DFT results

clean monoclinic HfO2(001) surface, surface Hf atom (bonded to 6 O, and to F of the adsorbate; 1.1 Å below the adsorbate-free surface's top heavy atom) beside reacted MoF6 (split into F4Mo (on Hf and O) and 2 × F (on Hf)), coverage 0.95 × 10¹⁴ cm⁻² | HSE06 ΔSCF on r2SCAN+rVV10 geometries (remark: its lab check passed, but had no case like this; the surface is metastable, as it has a lower form; other products may be lower; less sure for a transition metal in a compound) | core-level Hf 4f7/2 binding-energy shift (relative to the substrate's own line): -0.03 eV